First-principles data

Within r2SCAN, La2Rh4PdSb3 [No. 115] is found to have an elastic modulus c11 of 157 GPa, an elastic modulus c12 of 95.3 GPa, an elastic modulus c13 of 123 GPa, an elastic modulus c33 of 163 GPa, an elastic modulus c44 of 41.3 GPa and an elastic modulus c66 of 35.2 GPa.

Within r2SCAN, CrCo2Pd9 [No. 123] is found to have a net magnetic moment μ of 0.00 μB per atom.

Within r2SCAN, Zr10WSb5 [I422] is found to have an elastic modulus c11 of 222 GPa, an elastic modulus c12 of 87.5 GPa, an elastic modulus c13 of 67.1 GPa, an elastic modulus c33 of 186 GPa, an elastic modulus c44 of 40.9 GPa and an elastic modulus c66 of 82.9 GPa.

LuMn2Ge2 [No. 139] was studied in r2SCAN, where its lutetium 5d occupation number per atom equals 2.2, its normalized first moment of the occupied Lu 5d projected density of states about EF equals -2.93 eV, its lutetium 4f occupation number per atom equals 14, its normalized first moment of the occupied Lu 4f projected density of states about EF equals -5.30 eV, its manganese 3d occupation number per atom equals 5.7 and its normalized first moment of the occupied Mn 3d projected density of states about EF equals -2.79 eV.

ScMg2Co [No. 99] was studied in r2SCAN, where its μ0M equals 0.087 T and its P(EF) equals 13 %.

Within r2SCAN, Mg5Ti [No. 51] is found to have a titanium 3d occupation number per atom of 3.1 and a normalized first moment of the occupied Ti 3d projected density of states about EF of -1.01 eV.

Within r2SCAN, Sr2Rh4AgSb3 [No. 115] is found to have a reflectivity at 450 nm of 48 %, a reflectivity at 550 nm of 51 %, a reflectivity at 633 nm of 51 % and a reflectivity at 650 nm of 51 %.

Within r2SCAN, LaRhGeF [No. 129] is found to have a DOS at EF of 0.53 per eV per atom.